With r2SCAN on HSE06 geometries, we obtain for Rh on In's site in bixbyite In2O3 (Ia-3) (charge +2, spin 1, on the In site with 6 O at a mean 2.18 Å, about Ci symmetry, nucleus: O with 4 In at 2.10 to 2.29 Å, 3.99 Å from the atom with the most spin, mean of 2 alike) an eQV_zz/h at the ¹⁷O nucleus of -1.50 MHz and a net unpaired spin inside the atomic Voronoi polyhedron of 0.039 electrons. Calculations on the Ti-vacancy pair (TiHf–VO) in monoclinic HfO2 (O site, CN = 3 (Hf), d_avg = 2.08 Å, M = 1 μB (q = +1), 2 μB (q = 0)) with r2SCAN (remark: the spin is unsure; such barriers missed their lab check, and real ones can be far lower) yield a Marcus barrier for electron capture in charge state +1 of 0.02 eV. With PBEsol, we obtain for Cr (isolated adatom) on ZrO2 (monoclinic, bare (-111) face) (remark: the same calculation in r2SCAN+rVV10 missed its lab check on barriers; assumes that the spin changes freely along the path) a ΔE_hop, easy direction of 1.197 eV. With rev-vdW-DF2, we obtain for an ordered monolayer of the carboxylic acid C13H10O2 (R-COOH → RCOO* + ½ H2, R = biphenyl-4-yl) on pristine (100) facet of Cu (4.51 × 10¹⁴ molecules/cm², 2 per cell) (remark: this kind of calculation missed its lab check; such tilts were far too large) an average tail tilt angle from the surface normal of 4 deg. With PBEsol on rescaled r2SCAN geometries, we obtain for a free-standing (100) nanofilm (thickness 2.9 nm) of AuAl2 (Fm-3m, cubic) (19-layer slab, Al-terminated on both sides) (remark: not checked against measurements) an energy per atom relative to the bulk crystal at 0 K (excess atoms referenced to Al metal) of 0.127 eV atom⁻¹ and an E_excess/A_nominal at 0 K (surplus atoms vs. metallic Al) of 1.64 J m-2. With r2SCAN + Landauer transport, we obtain for Mg occupying Ti sites at the (113) twin plane in C54 TiSi2 (1.4 at./nm² of solute, a < b < c) (remark: this method missed its lab check on pure metals' clean boundaries; may not be converged) a segregation-induced change in GB specific resistance of 0.39 fΩ m², a resistance–area product (RA) of 2.06 fΩ m², an electron reflection coefficient R (mean) of 55.3 % and a Landauer–Büttiker conductance per unit area of 0.2686 ×10¹⁵ S/m². With rev-vdW-DF2, we obtain for the reaction SiH3Cl* → SiH3* + Cl* on Si-terminated NbSi2(10-12) precovered with 9.1 Cl per nm² (1.53 nm² cell) (remark: the layer has a lower arrangement that the search missed; the barrier may be too high, as the path starts above the reactants' lowest state; the surface itself rearranges; counts from the reactant's rearranged layer; the top may be too high, as its layer is in a higher form than the reactant's; the search may have missed a lower arrangement of the layer; may include a further rebuilding of the surface) a Si-Cl bond length in the transition state (breaking bond) of 2.39 Å, a modulus of the imaginary harmonic frequency of the transition structure on a rigid slab of 183 1/cm, a q_Bader(ads) at the TS of -0.10 e and a zero-point energy correction to the forward activation energy of -0.01 eV. Calculations on the band of the antisymmetric C-H stretch of CH2 bonded to two C (one mode per cell) at the reacting site before the step O-H* + O-Ru(EtCp)* → (O)2Ru* + EtCpH (earlier: Ru(EtCp)(dmpd) binds at O-H and loses dmpd as Hdmpd; dmpd = 2,4-dimethylpentadienyl) on amorphous SiO2 with 4.1 OH per nm² (1.5 nm² cell) with rev-vdW-DF2 (remark: not checked against measurements; one small patch, and a learned potential made the glass) yield an IIR per cell (E ⊥ surface) of 0.8 km/mol.